Computed values

thortveitite-type Ca2As2O7(110) slab [C2/m], 16.6 Å slab | HISS (remark: doubtful: the cells may differ in a second way, such as a distortion that only some of them made, so their differences needn't come from the stated change) | IP: 8.5 eV
FrNa2AsS4 [I-42m] | PET-MAD-S 1.6 (machine-learned potential) | incompressibility: 24 GPa